With HSE06 hybrid DFT, we obtain for a Ca atom occupying an Al lattice site adjacent to interstitial H (Ca_Al–H_i) in wurtzite aluminium nitride (P6_3mc, #186) (total magnetization (μB): 0 for q = 0, 1 for q = -1, metastable minimum for q = -1) (remark: one charge is never the lowest (negative U); such values missed their lab check) a lattice relaxation energy in charge state 0, starting from the relaxed structure of charge state -1 of 3.55 eV. Calculations on a Sb atom occupying a Ga lattice site (SbGa) in β-gallium sesquioxide (C2/m, #12) (6-fold O-coordinated Ga site, mean distance 2.00 Å, total magnetic moment 0 μB for q = +2 and 1 μB for q = +1) with DD-r²SCAN (remark: one charge is never the lowest (negative U); such values missed their lab check) yield a lattice relaxation energy in charge state +2, starting from the relaxed structure of charge state +1 of 1.62 eV, a Huang–Rhys factor in charge state +2, starting from the geometry of charge state +1 of 28, an effective harmonic phonon energy of the q = +2 potential energy curve in the +2/+1 configuration coordinate diagram of 55 meV and an effective harmonic phonon energy of the q = +1 potential energy curve in the +2/+1 configuration coordinate diagram of 43 meV. With r2SCAN meta-GGA, we obtain for a P atom occupying a N lattice site adjacent to a Sc atom occupying a Ga lattice site (PN–ScGa) in hexagonal gallium mononitride (net spin moment: 1 μB for charge +1, 0 μB for charge 0) (remark: the pair isn't bound at some charges; one charge would lose its carrier to a band; from an extrapolated curve; such values missed their lab check) a lattice relaxation energy in charge state +1, starting from the relaxed structure of charge state 0 of 0.21 eV and a Huang–Rhys factor in charge state +1, starting from the geometry of charge state 0 of 4.1. Calculations on a Ti atom occupying an In lattice site adjacent to the O vacancy (TiIn–VO) in bixbyite diindium trioxide (at the In site with 6 O neighbors (average distance 2.19 Å), spin moment 1 μB in the +2 charge state and 0 μB in the +1 charge state, with the +1 charge state in a metastable structure) with HSE06 hybrid DFT (remark: a lower state was found; one charge is never the lowest (negative U); the pair isn't bound at some charges; such values missed their lab check) yield a lattice relaxation energy in charge state +2, starting from the relaxed structure of charge state +1 of 0.55 eV, a Huang–Rhys factor in charge state +2, starting from the geometry of charge state +1 of 31, an effective harmonic phonon energy of the q = +2 potential energy curve in the +2/+1 configuration coordinate diagram of 12 meV and an effective harmonic phonon energy of the q = +1 potential energy curve in the +2/+1 configuration coordinate diagram of 12 meV. With r2SCAN meta-GGA, we obtain for a Tc atom occupying an Al lattice site (TcAl) in sapphire (aluminum(III) oxide) (net spin moment: 2 μB for charge +2, 3 μB for charge +1) (remark: such values missed their lab check) a lattice relaxation energy in charge state +2, starting from the relaxed structure of charge state +1 of 0.92 eV, a Huang–Rhys factor in charge state +2, starting from the geometry of charge state +1 of 11, an effective harmonic phonon energy of the q = +2 potential energy curve in the +2/+1 configuration coordinate diagram of 70 meV, a lattice relaxation energy in charge state +1, starting from the relaxed structure of charge state +2 of 1.05 eV, a Huang–Rhys factor in charge state +1, starting from the geometry of charge state +2 of 12 and an effective harmonic phonon energy of the q = +1 potential energy curve in the +2/+1 configuration coordinate diagram of 75 meV. Calculations on a W atom occupying a Hf lattice site adjacent to the Hf vacancy (WHf–VHf) in monoclinic hafnium(IV) oxide (P2_1/c, #14) (net spin moment: 0 μB for charge 0, 1 μB for charge -1) with r2SCAN meta-GGA (remark: one charge is never the lowest (negative U); from an extrapolated curve; such values missed their lab check) yield a lattice relaxation energy in charge state 0, starting from the relaxed structure of charge state -1 of 2.49 eV. With HISS, we obtain for a substitutional Bi atom adjacent to interstitial N (Bi_Si–N_i) in diamond cubic elemental silicon (net spin moment: 1 μB for charge +1, 0 μB for charge 0) (remark: such values missed their lab check) a lattice relaxation energy in charge state +1, starting from the relaxed structure of charge state 0 of 0.38 eV, a Huang–Rhys factor in charge state +1, starting from the geometry of charge state 0 of 39, an effective harmonic phonon energy of the q = +1 potential energy curve in the +1/0 configuration coordinate diagram of 10 meV, a lattice relaxation energy in charge state 0, starting from the relaxed structure of charge state +1 of 0.55 eV, a Huang–Rhys factor in charge state 0, starting from the geometry of charge state +1 of 25 and an effective harmonic phonon energy of the q = 0 potential energy curve in the +1/0 configuration coordinate diagram of 22 meV. With HISS, we obtain for an O atom occupying a C lattice site adjacent to the C vacancy (OC–VC) in 4H-carborundum (P6_3mc, #186) (first defect on the hexagonal (h) and second on the cubic (k) C site, net magnetic moment 0 μB when the charge is +2 and 1 μB when it is +1) (remark: such values missed their lab check) a lattice relaxation energy in charge state +2, starting from the relaxed structure of charge state +1 of 0.61 eV, a Huang–Rhys factor in charge state +2, starting from the geometry of charge state +1 of 14, an effective harmonic phonon energy of the q = +2 potential energy curve in the +2/+1 configuration coordinate diagram of 41 meV, a lattice relaxation energy in charge state +1, starting from the relaxed structure of charge state +2 of 0.63 eV, a Huang–Rhys factor in charge state +1, starting from the geometry of charge state +2 of 13 and an effective harmonic phonon energy of the q = +1 potential energy curve in the +2/+1 configuration coordinate diagram of 44 meV. Calculations on an Al atom occupying a Si lattice site adjacent to the N vacancy (AlSi–VN) in β-trisilicon tetranitride (3-fold Si-coordinated N site, mean distance 1.73 Å, total magnetic moment 0 μB for q = +2 and 1 μB for q = +1) with r2SCAN meta-GGA (remark: a lower electronic state was found; one charge is never the lowest (negative U); such values missed their lab check) yield a lattice relaxation energy in charge state +2, starting from the relaxed structure of charge state +1 of 1.60 eV, a Huang–Rhys factor in charge state +2, starting from the geometry of charge state +1 of 54, an effective harmonic phonon energy of the q = +2 potential energy curve in the +2/+1 configuration coordinate diagram of 27 meV, a lattice relaxation energy in charge state +1, starting from the relaxed structure of charge state +2 of 2.19 eV, a Huang–Rhys factor in charge state +1, starting from the geometry of charge state +2 of 59 and an effective harmonic phonon energy of the q = +1 potential energy curve in the +2/+1 configuration coordinate diagram of 34 meV.